Simulation summary

Within PET-OMat-S (machine-learned potential), VPd₄Au₃ (space group Fmmm) (-3% biaxial strain in the (001) plane) is found to have an energy relative to the unstrained cell of 15.06 meV/atom and a mean in-plane stress, positive in tension of -5.566 GPa.
Within PET-OMat-S (machine-learned potential), BaMoS₄ (space group I4₁/a) (+1.6% biaxial strain in the (001) plane) is found to have an energy relative to the unstrained cell of 1.776 meV/atom and a mean in-plane stress, positive in tension of 0.594 GPa.
Within DFT-LDA, ε-molybdenum(VI) oxide (-0.5% biaxial strain in the (001) plane) is found to have an energy relative to the unstrained cell of 0.626 meV/atom and a mean in-plane stress, positive in tension of -1.676 GPa.
Within DFT (PBEsol), Ca2MgNi4Al3 (space group P-4m2) (+1.6% uniaxial strain along [001]) is found to have an energy relative to the unstrained cell of 0.908 meV/atom and a uniaxial stress, positive in tension of 0.770 GPa.
In₅AlP₅Sb (space group P3m1) (-1% uniaxial strain along [1-100]) was studied in PET-OMat-S (machine-learned potential), where its energy relative to the unstrained cell equals 0.581 meV/atom and its uniaxial stress, positive in tension equals -0.703 GPa.
Within r2SCAN meta-GGA, gamma-Ba₄Ta₂O₉ (space group P6₃/m) (+2.4% uniaxial strain along [1-100]) is found to have an energy relative to the unstrained cell of 3.073 meV/atom and a uniaxial stress, positive in tension of 2.266 GPa.
RhSn₂ (space group Cmce) (+2% uniaxial strain along [100]) was studied in HSE12, where its energy relative to the unstrained cell equals 3.654 meV/atom and its uniaxial stress, positive in tension equals 3.093 GPa.
Within MACE-MPA-0 (machine-learned potential), RuIn₃ (space group P4₂/mnm) (-2.4% uniaxial strain along [100]) is found to have an energy relative to the unstrained cell of 4.774 meV/atom and a uniaxial stress, positive in tension of -2.738 GPa.
Within EAM (force field), Fe₃CoPt₂ (space group P2/m) (-2.4% biaxial strain in the (010) plane) is found to have an energy relative to the unstrained cell of 11.13 meV/atom and a mean in-plane stress, positive in tension of -5.950 GPa.
Within EAM (force field), Fe₂Ni₃Cu (space group P4/mmm) (+0.75% biaxial strain in the (110) plane) is found to have an energy relative to the unstrained cell of 0.446 meV/atom and a mean in-plane stress, positive in tension of 0.811 GPa.
Within MACE-MPA-0 (machine-learned potential), antiperovskite Ca₃SnO (+1.5% uniaxial strain along [111], other dimensions held) is found to have an energy relative to the unstrained cell of 2.086 meV/atom and a uniaxial stress, positive in tension of 1.903 GPa.
Within MACE-MPA-0 (machine-learned potential), MnFe₆ (space group C2/m) (+1% uniaxial strain along [010]) (remark: not the ground state) is found to have an energy relative to the unstrained cell of 0.470 meV/atom and a uniaxial stress, positive in tension of 1.190 GPa.
CaPb3 (space group Pm-3m) (-2% biaxial strain in the (001) plane) was studied in DFT (PBEsol), where its energy relative to the unstrained cell equals 3.789 meV/atom and its mean in-plane stress, positive in tension equals -1.092 GPa.
Ca₂PbCl₆ (space group P3̄1m) (-1.5% biaxial strain in the (0001) plane) was studied in vdW-DF-cx, where its energy relative to the unstrained cell equals 1.880 meV/atom and its mean in-plane stress, positive in tension equals -0.700 GPa.
LuCo₃CuC (space group P6/mmm) (+1.6% uniaxial strain along [0001]) was studied in PET-OMat-S (machine-learned potential), where its energy relative to the unstrained cell equals 2.488 meV/atom and its uniaxial stress, positive in tension equals 4.123 GPa.
Within SevenNet-0 (machine-learned potential), TiCo₂IrSi₅ (space group P3m1) (+1% biaxial strain in the (0001) plane, other dimensions held) is found to have an energy relative to the unstrained cell of 3.022 meV/atom and a mean in-plane stress, positive in tension of 3.302 GPa.